Compound & Symmetry & System & Method & Remark & Result & experimental value \\
\hline
tetragonal Rh$_{3}$NiZn$_{4}$ & P4/mmm & - & optB86b-vdW & - & electronic density of states near the Fermi level (within about 0.4 eV) 0.635 states/eV per atom & - \\
orthorhombic Ac$_{4}$Cu$_{2}$Ag$_{2}$O$_{4}$SeS$_{3}$ & Fmm2 & - & r2SCAN meta-GGA & - & formation enthalpy -2.23 eV per atom & - \\
tetragonal BaIrPtGa$_{2}$(100) slab & P4/nmm & 4.4 Å film & optB88-vdW & - & WF 2.92 eV & - \\
orthorhombic CaLaNi$_{4}$In$_{2}$ & Pmm2 & - & r2SCAN meta-GGA & - & lattice parameter along the a axis 4.057 Å; b-axis length 5.188 Å; c-axis lattice parameter 7.091 Å & - \\
EuC2 & I4/mmm & (100) surface, 3.8 Å film & HSE06 hybrid DFT & - & E$_{vac}$ − E$_{VBM}$ 4.45 eV & - \\
trigonal Bi$_{3}$Te$_{2}$Se & P-3m1 & Mo dopant on a Bi site ($\mathrm{Mo_{Bi}}$) (site 2 of 3), 1 in 18 & DFT-LDA & doubtful: the moment doesn't fit the electron count, so bands are partly filled on this k-mesh & cell spin magnetic moment 2.89 Bohr magnetons; largest atomic spin magnetic moment 2.192 Bohr magnetons & - \\
orthorhombic LiScTi$_{2}$O$_{6}$ & Pmc2$_{1}$ & Zn dopant on a Li site ($\mathrm{Zn_{Li}}$), 1 in 4 & DFT (PBEsol) & - & energy of substitution 2.80 eV & - \\
orthorhombic Y$_{2}$Ni$_{2}$Ga(010) slab & Immm & 10.6 Å film & DFT (PBEsol) & - & WF 3.87 eV & - \\
Cr$_{2}$PdTe$_{6}$ & - & neutral Cr vacancy defect ($\mathrm{Vac_{Cr}}$) in a sheet, 36-atom cell & HSE06 hybrid DFT & - & WF 5.32 eV & - \\
AlN & F-43m & Ni substituting for Al, 1 in 27 & DFT (PBEsol) & - & calculated largest energy gap near the Fermi level 1.439 eV; calculated energy separation between the highest filled and lowest empty states 0.666 eV & undoped AlN (zincblende, F-43m): band gap 5.34 eV \\
Ti$_{2}$MoGe$_{2}$Si$_{4}$ & - & film with its surfaces parallel to the (001) planes, about 13 Å thick (on the ordered crystal's own axes) & DFT (PBEsol) & - & electronic density of states near the Fermi level (within about 0.2 eV) 0.656 states/eV per atom & - \\
L12 Pd$_{3}$Fe & - & - & HSE06 hybrid DFT & - & net spin moment 1.14 Bohr magnetons per atom & saturation moment per atom 0.975 μB (Cu3Au type (L1_2)) \\